Simulation summary

formula	system	functional	remark	result
reaction Mo((CH3)3CN)2(C2H4)Cl* → Mo((CH3)3CN)2Cl* + C2H4* on Mo(110)	-	rev-vdW-DF2	this method missed its lab check	activation energy from the adsorbed reactant 0.21 eV
the reaction HI* → H* + I* on Al-terminated θ-CuAl2(001)	-	rev-vdW-DF2	this method missed its lab check	activation energy from the adsorbed reactant 0.05 eV; Ea,app (from the gas-phase reactant) -0.28 eV
dissociation of adsorbed CH3C(O)CCHC(CCH)CH(CH)CH2 into adsorbed CH3C(O)CCHC(CCH)CH(C)CH2 and H on Ru(10-15)	-	RPBE//rev-vdW-DF2	-	activation energy from the adsorbed reactant 0.23 eV
cyclo[CH2CH2CHCHCH2CHCHCH]* + * → cyclo[CH2CHCHCH2CHCHCHCH]* + H* over Cu(111)	-	RPBE//rev-vdW-DF2	-	activation energy from the adsorbed reactant 1.40 eV
the reaction Al(CH3CH(CH2)CH3)2* → Al(CH3CH(CH2)CH3)* + CH3CH(CH2)CH3* on Al/Sc-terminated Al3Sc(111)	-	rev-vdW-DF2	this method missed its lab check	activation energy from the adsorbed reactant 0.84 eV
the reaction Al(iPr-amd)(CH3)2* → Al(CH3)2* + iPr-amd* on Al/Co-terminated CoAl(110)	iPr-amd: N,N'-diisopropylacetamidinate	rev-vdW-DF2	this method missed its lab check	activation energy from the adsorbed reactant 0.10 eV; Ea,app (from the gas-phase reactant) -1.26 eV
F–Si bond cleavage in adsorbed SiF on Ir(211), leaving F* and Si*	-	rev-vdW-DF2	this method missed its lab check	activation energy from the adsorbed reactant 1.92 eV
CH3OH(a) → CH3(a) + OH(a) on the Si-terminated (111) surface of TiSi2 with the C54 structure	-	optB88-vdW//rev-vdW-DF2	the same calculation in rev-vdW-DF2 missed its lab check; a structure isn't fully relaxed	activation energy from the adsorbed reactant 0.96 eV; Ea,app (from the gas-phase reactant) 0.45 eV
dissociation of adsorbed CH3CH(CH3)NCH2 into adsorbed CH3CH(CH3)NCH and H on the Al/Ni-terminated NiAl(110) surface	-	RPBE//rev-vdW-DF2	-	activation energy from the adsorbed reactant 0.50 eV; Ea,app (from the gas-phase reactant) 0.50 eV
dissociation of adsorbed CH3CH2CH2CH2 into adsorbed CH3CH2CH2CH and H on Rh(111)	-	RPBE//rev-vdW-DF2	-	activation energy from the adsorbed reactant 0.31 eV
the reaction CH2NH2* → CHNH2* + H* on N/Ti-terminated TiN(100)	-	r²SCAN+rVV10//rev-vdW-DF2	the same calculation in rev-vdW-DF2 missed its lab check	activation energy from the adsorbed reactant 1.77 eV
Al(CH3CH(CH2)CH3)Cl* decomposition to AlCl* and CH3CH(CH2)CH3* on the Al termination of Al3Ti(110)	-	optB88-vdW//rev-vdW-DF2	the same calculation in rev-vdW-DF2 missed its lab check; the top lies below the separated reactants or products	activation energy from the adsorbed reactant 0.42 eV